HISS predicts that a C dangling bond (backed by three Si, a C adatom over a second-layer C) with added H near the interface of SiO2 on the polar faces of 4H-SiC (model 2) (d = 0.4 Å into a-SiO2 from interface 1, 4H-SiC(0001) Si face / a-SiO2) (remark: one site in one model; shallow levels aren't counted; a lower structure may be missing; the defect moves or rebonds away from this site) has a stable charge with the Fermi level at the VBM of 4H-SiC of 2 e and a stable charge with the Fermi level at the CBM of 4H-SiC of 0.00 e.